First-principles data

With HSE, we obtain for Li2CaSiS4 in I-42m a theoretical direct band gap of 3.732 eV.